O vacancy with 2 N in place of 2 O beside it near the interface of amorphous HfO2 on amorphous In2O3, within non-crystalline In2O3, 1.3 Å from interface no. 1
functional: HISS
remark: one site in one model; a metastable level in HSE06; the glass itself may hold the carrier; the same calculation in HSE06 missed its lab check
transition level above valence band of amorphous In2O3 (+1/0): 2.40 eV